Calculated properties

crystal & case & theory & remark & Bader net atomic charge of the reacting Hf at the saddle point [e] \\
\hline
amorphous HfO2 with 6.7 OH per nm² & reaction O-H* + Hf(OiPr)4 → O-Hf(OiPr)3* + iPrOH (Hf(OiPr)4 = tetraisopropoxohafnium) at a full inhibitor layer of (dimethylamino)trimethylsilane (bound by SiMe3(NMe2) + H* → SiC3H9* + C2H7N; 2.5 per nm²), less one molecule per cell,, 1.19 nm² cell & r2SCAN+rVV10 & one patch of a glass that a learned potential made & 2.67 \\